Simulation summary

We ran EAM (force field) on Ni5Ti (F-43m, no. 216) and found that its longitudinal wave velocity of the polycrystalline aggregate is 5.268 km s⁻¹, its isotropic aggregate V_S is 2.805 km s⁻¹ and its elastic-constant Debye temperature T_D is 405.4 K.